{"formula": "monoclinic BiCa4Rh", "sg": "C2/c, monoclinic", "xc": "r2SCAN meta-GGA", "relative change in magnetic moment per unit volumetric strain, (dM/M)/(dV/V)": -1.30, "bulk modulus of elasticity [GPa]": 27.3}
{"formula": "tetragonal Cr3NiRh12", "sg": "P4/mmm, tetragonal", "xc": "r2SCAN meta-GGA", "relative change in magnetic moment per unit volumetric strain, (dM/M)/(dV/V)": 1.46, "bulk modulus of elasticity [GPa]": 240}
{"formula": "rhombohedral Ag2FeSe8Sn3", "sg": "R-3m, rhombohedral", "xc": "r2SCAN meta-GGA", "relative change in magnetic moment per unit volumetric strain, (dM/M)/(dV/V)": 0.29, "bulk modulus of elasticity [GPa]": 58.7}
{"formula": "tetragonal CoRuSi", "sg": "P4/nmm, tetragonal", "xc": "r2SCAN meta-GGA", "relative change in magnetic moment per unit volumetric strain, (dM/M)/(dV/V)": 2.45, "bulk modulus of elasticity [GPa]": 226}
{"formula": "tetragonal MgNi9Sb2", "sg": "P4/mmm, tetragonal", "xc": "r2SCAN meta-GGA", "relative change in magnetic moment per unit volumetric strain, (dM/M)/(dV/V)": 3.24, "bulk modulus of elasticity [GPa]": 172}
{"formula": "cubic AgMn2S4", "sg": "Fd-3m, cubic", "xc": "r2SCAN meta-GGA", "relative change in magnetic moment per unit volumetric strain, (dM/M)/(dV/V)": 0.75, "bulk modulus of elasticity [GPa]": 79.1}
{"formula": "monoclinic BaCuNi", "sg": "P21/m, monoclinic", "xc": "r2SCAN+rVV10", "relative change in magnetic moment per unit volumetric strain, (dM/M)/(dV/V)": -0.18, "bulk modulus of elasticity [GPa]": 20.8}
{"formula": "CoRh2Ir2", "sg": "Immm", "xc": "r2SCAN meta-GGA", "relative change in magnetic moment per unit volumetric strain, (dM/M)/(dV/V)": 1.61, "bulk modulus of elasticity [GPa]": 293}
{"formula": "hexagonal AlSc3", "sg": "P63/mmc, hexagonal", "xc": "r2SCAN meta-GGA", "relative change in magnetic moment per unit volumetric strain, (dM/M)/(dV/V)": 1.08, "bulk modulus of elasticity [GPa]": 68.7}
{"formula": "tetragonal CuTi4Zn3", "sg": "P4/mmm, tetragonal", "xc": "r2SCAN meta-GGA", "relative change in magnetic moment per unit volumetric strain, (dM/M)/(dV/V)": 0.84, "bulk modulus of elasticity [GPa]": 120}
{"formula": "MnSi2", "sg": "I4/mmm", "xc": "r2SCAN meta-GGA", "relative change in magnetic moment per unit volumetric strain, (dM/M)/(dV/V)": 3.56, "bulk modulus of elasticity [GPa]": 171}
{"formula": "tetragonal CoSc2Sn2", "sg": "I41/amd, tetragonal", "xc": "r2SCAN meta-GGA", "relative change in magnetic moment per unit volumetric strain, (dM/M)/(dV/V)": 1.75, "bulk modulus of elasticity [GPa]": 88.1}